Computed values

Task: estimate the r2SCAN meta-GGA result for zinc at the Σ9 (114)[1-10] symmetric tilt grain boundary in fcc copper (solute at the Cu site with the most free volume, 1 atom per 1.08 nm²) (remark: this method missed its lab check).
Answer: impurity segregation energy with respect to the substitutional position in bulk Cu (negative = attractive) -0.08 eV